* CrF3 [R-3c, No. 167], Co at the Cr position (CoCr), 1 in 8: DFT-PBEsol (remark: doubtful) energy of substitution 3.47 eV
* ordered Ge0.75Si0.25 [P63mc, No. 186], Ga at the Ge position (GaGe) (next to 4 Ge), 1 in 24: WC (remark: doubtful: it includes the strain energy of another functional's geometry) energy of substitution 0.14 eV